Calculated properties

With r2SCAN's bands fitted to HSE06's (without spin-orbit coupling), we obtain for BiGa2S4 (P4/nnc) (temperature: 600, bands: hse06, doping: 19) an Eg (HSE06) of the input bands (negative values indicate overlap) of 3.29 eV.
Calculations on Ca6Sn2NF (Fm-3m) (temperature: 600, bands: hse06, doping: 19) with r2SCAN's bands fitted to HSE06's (without spin-orbit coupling) yield an Eg (HSE06) of the input bands (negative values indicate overlap) of 0.61 eV.